Simulation summary

formula & space group & theory & result \\
\hline
tetragonal Cu$_{2}$Te$_{2}$O$_{5}$Br$_{2}$ & P$\bar{4}$ & r2SCAN & calculated energy band gap 1.26 eV \\
trigonal MnPtTiO$_{6}$ & P$\bar{3}$1c & r2SCAN+U & calculated minimum direct band gap 1.20 eV; calculated E$_{g}$ (with SOC) 0.99 eV \\
UTl$_{2}$NaCl$_{6}$ & C2/m, No. 12 & r2SCAN+U & cell volume per atom 30.7 Å³/atom \\
Ti3Pt2Zn & Pmma & r2SCAN & d$_{NN}$(Ti–Pt) 2.71 Å; nearest-neighbour spacing d(Ti–Ti) 2.71 Å; d$_{NN}$(Ti–Zn) 2.76 Å \\
monoclinic HfNbSe$_{4}$ & P2/m & r2SCAN+rVV10 & mean Bader basin volume V$_{Bader}$ of Hf 12.9 Å^3; mean Bader basin volume V$_{Bader}$ of Nb 13.6 Å^3; mean Bader basin volume V$_{Bader}$ of Se 29.6 Å^3 \\
Na2Ge2Se5 & Pna21 & HSE06 & calculated energy band gap 2.43 eV \\
rhombohedral MgCr$_{2}$HfS$_{6}$ & R3 & r2SCAN & enthalpy of formation -1.32 eV/atom \\
tetragonal Th$_{2}$OsPt$_{3}$Si$_{4}$ & P$\bar{4}$m2 & r2SCAN & imaginary part of the interband dielectric function at 0.5 eV 34; imaginary part of the interband dielectric function at 0.75 eV 15; imaginary part of the interband dielectric function at 1 eV 12; imaginary part of the interband dielectric function at 1.25 eV 15; imaginary part of the interband dielectric function at 1.5 eV 15; imaginary part of the interband dielectric function at 2 eV 21 \\
hexagonal Y$_{3}$NiAl$_{5}$ & P$\bar{6}$2m & r2SCAN & wavelength of the dip in reflectivity 470 nm; reflectance at the dip 47 % \\
ZnHf$_{2}$B$_{2}$ & Cmmm, No. 65 & r2SCAN & enthalpy of formation -0.75 eV/atom \\
cubic Cs$_{2}$PbGeCl$_{6}$ & Fm$\bar{3}$m & r2SCAN+rVV10 & cesium electric field gradient (V$_{zz}$) 0.00 ×10²¹ V/m²; lead electric field gradient (V$_{zz}$) 0.00 ×10²¹ V/m²; germanium electric field gradient (V$_{zz}$) 0.00 ×10²¹ V/m²; chlorine electric field gradient (V$_{zz}$) 10.4 ×10²¹ V/m²; EFG asymmetry parameter η at the Cl site 0.00; abs(C$_{Q}$) for Cl 20.6 MHz \\
hexagonal Sr$_{3}$Ca$_{2}$Sb$_{3}$ & P6$_{3}$/mcm & r2SCAN+rVV10 & cell volume per atom 33.6 Å³/atom \\
monoclinic Y$_{4}$Mg$_{5}$Ni$_{2}$ & P2/m & r2SCAN & plasma energy ħω_p 3.15 eV; root mean square (RMS) electron velocity on the Fermi surface 3.71 ×10⁵ m/s; ρ$_{0λ}$ product 20.4 ×10⁻¹⁶ Ω m²; minimum plasma frequency 2.93 eV; largest principal value of ω$_{p}$ 3.49 eV; ρλ product along the best axis 17.5 ×10⁻¹⁶ Ω m² \\
rhombohedral Sr$_{3}$Sc$_{2}$(SeO$_{3}$)$_{6}$ & R$\bar{3}$c & HSE06 & calculated minimum direct band gap 5.50 eV; calculated E$_{g}$ (with SOC) 5.50 eV \\
cubic YAu$_{3}$ & Pm$\bar{3}$n & r2SCAN & calculated E$_{g}$ (with SOC) 0.00 eV \\
monoclinic RbFePaO$_{5}$ & C2/c & r2SCAN+U & mean Bader basin volume V$_{Bader}$ of Rb 25.7 Å^3; mean Bader basin volume V$_{Bader}$ of Fe 9.8 Å^3; mean Bader basin volume V$_{Bader}$ of Pa 15.9 Å^3; mean Bader basin volume V$_{Bader}$ of O 17.0 Å^3 \\
monoclinic Ge$_{5}$Se$_{4}$S & C2/m & r2SCAN & imaginary part of the interband dielectric function at 3 eV 22; imaginary part of the interband dielectric function at 5 eV 3.6 \\
tetragonal CaTi$_{2}$Ir$_{3}$ & P4/mmm & r2SCAN & plasma energy ħω_p 3.80 eV; root mean square (RMS) electron velocity on the Fermi surface 4.34 ×10⁵ m/s; ρ$_{0λ}$ product 16.0 ×10⁻¹⁶ Ω m²; minimum plasma frequency 3.21 eV; largest principal value of ω$_{p}$ 4.76 eV; ρλ product along the best axis 9.21 ×10⁻¹⁶ Ω m² \\
rhombohedral Rb$_{3}$Mn$_{2}$I$_{8}$ & R$\bar{3}$m & r2SCAN+U+rVV10 & enthalpy of formation -1.11 eV/atom \\
monoclinic Sr$_{2}$In$_{2}$Bi$_{2}$Sb & C2/m & r2SCAN+rVV10 & stiffness coefficient c$_{44}$ 20.6 GPa; stiffness coefficient c$_{55}$ 19.4 GPa; stiffness coefficient c$_{66}$ 4.9 GPa; stiffness coefficient c$_{15}$ 14.8 GPa; stiffness coefficient c$_{25}$ -5.6 GPa; stiffness coefficient c$_{35}$ -5.6 GPa \\
monoclinic Li$_{2}$SnGeSe$_{4}$ & Cm & HSE06 & calculated minimum direct band gap 2.27 eV; calculated E$_{g}$ (with SOC) 2.02 eV; calculated E$_{g}$^dir (with SOC) 2.11 eV \\
orthorhombic Cu$_{2}$ZrF$_{8}$ & I222 & r2SCAN shifted to the HSE06 gap & refractive index n along [100] at λ = 589 nm 1.52; refractive index n$_{b}$ at 589 nm 1.53; refractive index along the c axis at 589 nm 1.56 \\
cubic VCoAs & F$\bar{4}$3m & r2SCAN & unscreened free-carrier plasma energy ħω_p 2.32 eV; lowest plasmon excitation energy 18.34 eV; fraction of incident sunlight absorbed by an opaque specimen 54 %; visible transmittance T$_{vis}$ at a film thickness of 10 nm 21 %; mean imaginary dielectric constant ε₂ due to interband transitions at wavelengths of 800 to 2500 nm 13 \\
tetragonal Na$_{4}$CrO$_{5}$ & I4 & r2SCAN & hole effective mass m$_{h}$* in the (001) plane 17 mₑ; effective mass of holes in the c direction 23 mₑ \\
trigonal NbMo$_{2}$Te$_{2}$Se$_{4}$ & P3m1 & r2SCAN+rVV10 & Nb magnetic moment 0.36 Bohr magnetons \\
rhombohedral CaPb(CO$_{3}$)$_{2}$ & R$\bar{3}$ & r2SCAN & electron occupation of the 2p subshell per oxygen atom 4.8; band center ε_2p − E$_{VBM}$ of occupied O states -3.32 eV \\
cubic ZnBe$_{3}$Te$_{4}$ & P$\bar{4}$3m & HSE06 & calculated energy band gap 2.71 eV \\
hexagonal Co$_{3}$Ge$_{2}$ & P$\bar{6}$m2 & r2SCAN & unscreened free-carrier plasma energy ħω_p 2.52 eV; lowest plasmon excitation energy 19.65 eV; fraction of incident sunlight absorbed by an opaque specimen 46 %; visible transmittance T$_{vis}$ at a film thickness of 10 nm 24 %; mean imaginary dielectric constant ε₂ due to interband transitions at wavelengths of 800 to 2500 nm 34 \\
tetragonal Pd$_{7}$As$_{2}$Te & I4/mmm & r2SCAN & mean Bader basin volume V$_{Bader}$ of Pd 16.9 Å^3; mean Bader basin volume V$_{Bader}$ of As 14.6 Å^3; mean Bader basin volume V$_{Bader}$ of Te 20.4 Å^3 \\
BaCaGa3 & Cmcm & r2SCAN & 450 nm reflectance 40 %; 550 nm reflectance 44 %; 633 nm reflectance 49 %; 650 nm reflectance 50 % \\
fergusonite PrNbO$_{4}$ & - & r2SCAN & electron occupation of the 5d subshell per praseodymium atom 1.1; band center ε_5d − E$_{VBM}$ of occupied Pr states -2.66 eV; electron occupation of the 4d subshell per niobium atom 2.6; band center ε_4d − E$_{VBM}$ of occupied Nb states -3.18 eV; electron occupation of the 2p subshell per oxygen atom 4.8; band center ε_2p − E$_{VBM}$ of occupied O states -1.92 eV \\
KBCF6 & P21/c & r2SCAN & calculated minimum direct band gap 8.08 eV \\